First-principles data

BrF5 (P-1) was studied in HSE06, where its computed min. direct gap equals 5.54 eV. Experiment gives MnO (cubic, Fm-3m) a formation enthalpy of -385.1 kJ/mol (298 K). Within r2SCAN+U, the manganese oxide MnO (P$\bar{6}$m2, #187) is found to have a ΔE$_f$ of -1.61 eV/atom. the lanthanum yttrium titanium nitride La$_4$YTi$_4$N$_{10}$ (Cm, #8) was studied in r2SCAN, where its ΔE$_f$ equals -1.69 eV/atom. The (101) face of intermetallic Ti$_4$MnGaAl$_2$ (P4/mmm, #123) was studied in r2SCAN, where its E$_{vac}$ − E$_F$ equals 4.12 eV. Within r2SCAN, the (121) face of nickel nitride Ni$_5$N (I4/m, #87) (non-spin-polarized) is found to have an E$_{vac}$ − E$_F$ of 5.34 eV. the aluminum ruthenium vanadium oxide AlRuVO$_5$ (Cc, #9) was studied in r2SCAN+U, where its ΔE$_f$ equals -2.28 eV/atom. Within r2SCAN+rVV10, IrAsS$_3$ (P6$_3$mc, #186) is found to have a theoretical density of 6.58 g/cc, a formation energy ΔE$_{cp}$ relative to the most competing phases of 210 meV per atom and an E$_{coh}$ of 4.20 eV/atom. Within r2SCAN, the palladium ruthenium oxide PdRu$_2$O$_4$ (Pm, #6) is found to have a ΔE$_f$ of -0.88 eV/atom.